Simulation summary

At the optB88-vdW level, a Ca_In center in InSiTe3 (P-31m) (1 in 6) (remark: doubtful: it includes the strain energy of another functional's geometry) shows an energy of substitution of -2.25 eV.
According to r2SCAN+SOC, a Lu_Pt center (next to 6 Te) in mitrofanovite Pt3Te4 (1 in 21) (remark: doubtful: it includes the strain energy of another functional's geometry) has an energy of substitution of -1.23 eV.
At the MS-PBEl level, a Lu_Nb center in delta′-NbN (P63/mmc) (1 in 18) shows a density of states N(E) averaged over approximately E_F ± 0.4 eV of 0.261 states/eV per atom.
According to r2SCAN, Fe2LaSi (R3m) has a density of states N(E) averaged over approximately E_F ± 0.2 eV of 0.689 states/eV per atom, a mean carrier speed at the Fermi energy of 2.482 10⁵ m/s, a spin polarisation near the Fermi level of 20.81 % and a largest single-site spin moment (m_max) of 2.138 μ_B.
According to HSE06, HgAgLiSiSe4 (Pc) has a calculated energy band gap of 1.80 eV.
At the PBEsol level, B2 AlGd (Pm-3m) shows a volume per atom of 23.0 Å³/atom.
According to PBEsol+DMFT, a Co_Ni center in SnNiSb (Pmn21) (1 in 8) has a maximum PM-phase persistent d-shell moment of 0.129 μ_B and a maximum equal-time d-shell moment of 1.346 μ_B.
At the PBEsol level, RhTa5(110) surface (P4/mmm) (9.2 Å film) shows a surface energy γ of 2.70 J/m^2.
At the HSE06 level, a sheet of SnTe (Pnma) (2 layers) shows an electron affinity χ of 3.47 eV. In experiments on SnTe (Fm-3m), the electron affinity is 4.2 eV (8e+20 carriers per cm³, from Al-Al2O3-SnTe junction, tunnelling).
At the HSE06 level, RhLa2As2(11-20) surface (P63/mmc) (6.4 Å film) shows a calculated energy band gap of 0.00 eV.
At the vdW-DF3-opt1 level, Te substituting for Cu (site 1 of 2) in kesterite Cu2ZnSnSe4 (I-4) (1 in 8) (remark: doubtful: it includes the strain energy of another functional's geometry) shows an energy of substitution of 2.05 eV.
According to HSE06, Zn3S2Te(010) surface (Imm2) (11.9 Å film) has a calculated energy band gap of 2.25 eV.
At the r2SCAN level, a neutral Sr_i center in ZnIr2Sr (R-3m) (32-atom cell) shows a max. displacement of host atoms of 0.764 Å.
At the r2SCAN+D3(BJ)-ATM level, Bi substituting for S (site 3 of 4) in Pt4S4Se3Te (Pm) (1 in 8) shows a density of states N(E) averaged over approximately E_F ± 0.4 eV of 0.244 states/eV per atom.
At the PBEsol level, AuLaAsH(11-20) surface (P3m1) (8.7 Å film) shows a calculated energy band gap of 0.66 eV.
At the r2SCAN+rVV10 level, a neutral V_Ni center in AlNiTi2 (P4/mmm) (32-atom cell, from the pure elements) shows an energy of formation of 1.83 eV.